| crystal | space group | functional | result |
|---|---|---|---|
| Fe3Pt | R-3m | r2SCAN meta-GGA | elastic constant (C11) 342 GPa; elastic constant (C12) 164 GPa; elastic constant (C13) 98.5 GPa; elastic constant (C33) 378 GPa; elastic constant (C44) 60.4 GPa; elastic constant (C14) -44.0 GPa |
| Ba5Ru2O9(O2) | C2/c | r2SCAN meta-GGA | elastic constant (C44) 41.5 GPa; elastic constant (C55) 41.7 GPa; elastic constant (C66) 38.0 GPa; elastic constant (C15) 9.4 GPa; elastic constant (C25) 3.7 GPa; elastic constant (C35) 3.1 GPa |
| ScRh2Si2 | I4/mmm | r2SCAN meta-GGA | elastic constant (C11) 283 GPa; elastic constant (C12) 141 GPa; elastic constant (C13) 108 GPa; elastic constant (C33) 308 GPa; elastic constant (C44) 74.7 GPa; elastic constant (C66) 133 GPa |
| Ag2HgSnSe2S2 | Fmm2 | r2SCAN+rVV10 | elastic constant (C11) 70.5 GPa; elastic constant (C12) 32.8 GPa; elastic constant (C13) 46.7 GPa; elastic constant (C22) 74.2 GPa; elastic constant (C23) 49.0 GPa; elastic constant (C33) 67.9 GPa |
| K2MnV4O12 | P21/c | r2SCAN+U | elastic constant (C11) 47.1 GPa; elastic constant (C12) 14.7 GPa; elastic constant (C13) 31.1 GPa; elastic constant (C22) 39.8 GPa; elastic constant (C23) 33.1 GPa; elastic constant (C33) 90.9 GPa |
| Zr4SiN2 | Cmcm | r2SCAN meta-GGA | elastic constant (C44) 76.2 GPa; elastic constant (C55) 127 GPa; elastic constant (C66) 142 GPa |
| Hf2ZnIn | P4/mmm | r2SCAN meta-GGA | elastic constant (C11) 158 GPa; elastic constant (C12) 83.8 GPa; elastic constant (C13) 93.0 GPa; elastic constant (C33) 146 GPa; elastic constant (C44) 72.0 GPa; elastic constant (C66) 48.2 GPa |
| La4PNS2 | P2/m | r2SCAN meta-GGA | elastic constant (C11) 150 GPa; elastic constant (C12) 52.5 GPa; elastic constant (C13) 63.4 GPa; elastic constant (C22) 148 GPa; elastic constant (C23) 65.0 GPa; elastic constant (C33) 137 GPa |
| Rb2SeCl6 | Fm-3m | r2SCAN+rVV10 | elastic constant (C11) 29.1 GPa; elastic constant (C12) 13.9 GPa; elastic constant (C44) 13.5 GPa |
| Ho2O2(SO4) | C2/c | r2SCAN meta-GGA | elastic constant (C46) -0.9 GPa |
| guanidinium tribromocadmate | C2/c | r2SCAN+rVV10 | elastic constant (C44) 5.3 GPa; elastic constant (C55) 7.0 GPa; elastic constant (C66) 4.6 GPa; elastic constant (C15) 2.1 GPa; elastic constant (C25) -4.8 GPa; elastic constant (C35) -5.1 GPa |
| ordered In0.5Al0.5I2 | P21/m | r2SCAN+rVV10 | elastic constant (C11) 19.2 GPa; elastic constant (C12) 7.8 GPa; elastic constant (C13) 6.2 GPa; elastic constant (C22) 24.6 GPa; elastic constant (C23) 4.7 GPa; elastic constant (C33) 18.7 GPa |
| Sc6FeBi2 | P-62m | r2SCAN meta-GGA | elastic constant (C11) 128 GPa; elastic constant (C12) 42.9 GPa; elastic constant (C13) 48.0 GPa; elastic constant (C33) 94.4 GPa; elastic constant (C44) 54.4 GPa |
| Ca2Al3O5(OH)3 | Cmce | r2SCAN meta-GGA | elastic constant (C11) 180 GPa; elastic constant (C12) 69.9 GPa; elastic constant (C13) 67.3 GPa; elastic constant (C22) 137 GPa; elastic constant (C23) 63.2 GPa; elastic constant (C33) 137 GPa |
| Zr2Pd2P3 | C2/m | r2SCAN meta-GGA | elastic constant (C11) 227 GPa; elastic constant (C12) 96.9 GPa; elastic constant (C13) 113 GPa; elastic constant (C22) 223 GPa; elastic constant (C23) 113 GPa; elastic constant (C33) 229 GPa |
| potassium metaarsenate | P-1 | r2SCAN meta-GGA | elastic constant (C45) 2.9 GPa; elastic constant (C46) -1.2 GPa; elastic constant (C56) -1.7 GPa |
| La3ScO6 | R-3 | r2SCAN meta-GGA | elastic constant (C15) 7.3 GPa |
| MnP-type iron arsenide | Pnma | r2SCAN meta-GGA | elastic constant (C44) 93.2 GPa; elastic constant (C55) 106 GPa; elastic constant (C66) 111 GPa |
| Pb3GeO5 | P21 | r2SCAN meta-GGA | elastic constant (C11) 56.3 GPa; elastic constant (C12) 23.3 GPa; elastic constant (C13) 8.1 GPa; elastic constant (C22) 54.5 GPa; elastic constant (C23) 15.7 GPa; elastic constant (C33) 68.6 GPa |
| BaV(PO4)2 | P-1 | r2SCAN+U | elastic constant (C24) -6.6 GPa; elastic constant (C25) -17.9 GPa; elastic constant (C26) 14.8 GPa; elastic constant (C34) -17.3 GPa; elastic constant (C35) -7.2 GPa; elastic constant (C36) 5.7 GPa |
| LaNi2Al9 | I41/amd | r2SCAN meta-GGA | elastic constant (C11) 162 GPa; elastic constant (C12) 84.5 GPa; elastic constant (C13) 74.0 GPa; elastic constant (C33) 140 GPa; elastic constant (C44) 51.6 GPa; elastic constant (C66) 84.9 GPa |
| C12H14BiBr5N2 | P21/c | r2SCAN+rVV10 | elastic constant (C46) 0.8 GPa |
| Y4Rh7Ga6 | Im-3m | r2SCAN meta-GGA | elastic constant (C11) 183 GPa; elastic constant (C12) 101 GPa; elastic constant (C44) 69.2 GPa |
| Mg2NbNi3Sb3 | Cc | r2SCAN meta-GGA | elastic constant (C46) 0.0 GPa |
| La4MgFe | F-43m | r2SCAN meta-GGA | elastic constant (C11) 49.5 GPa; elastic constant (C12) 18.9 GPa; elastic constant (C44) 12.3 GPa |
| Ba2Fe2OS2F2 | I4/mmm | r2SCAN meta-GGA | elastic constant (C11) 136 GPa; elastic constant (C12) 71.0 GPa; elastic constant (C13) 46.2 GPa; elastic constant (C33) 98.6 GPa; elastic constant (C44) 39.5 GPa; elastic constant (C66) 50.6 GPa |
| ruthenium monosilicide | Immm | r2SCAN meta-GGA | elastic constant (C44) 111 GPa; elastic constant (C55) 64.3 GPa; elastic constant (C66) 120 GPa |
| BaAgAuGa2 | Imm2 | r2SCAN meta-GGA | elastic constant (C11) 104 GPa; elastic constant (C12) 34.5 GPa; elastic constant (C13) 52.9 GPa; elastic constant (C22) 91.0 GPa; elastic constant (C23) 53.9 GPa; elastic constant (C33) 84.5 GPa |
| Ag4HgCl7 | P-1 | r2SCAN+rVV10 | elastic constant (C44) 12.4 GPa; elastic constant (C55) 7.3 GPa; elastic constant (C66) 8.3 GPa; elastic constant (C14) -2.2 GPa; elastic constant (C15) 0.7 GPa; elastic constant (C16) 2.2 GPa |
| Nb2VGe6 | C222 | r2SCAN meta-GGA | elastic constant (C44) 108 GPa; elastic constant (C55) 112 GPa; elastic constant (C66) 112 GPa |
| Cd4Be3Si3O12S | P-43n | r2SCAN meta-GGA | elastic constant (C11) 173 GPa; elastic constant (C12) 98.3 GPa; elastic constant (C44) 49.8 GPa |
| Y6S5 | C2/m | r2SCAN meta-GGA | elastic constant (C11) 148 GPa; elastic constant (C12) 52.1 GPa; elastic constant (C13) 68.1 GPa; elastic constant (C22) 148 GPa; elastic constant (C23) 65.4 GPa; elastic constant (C33) 132 GPa |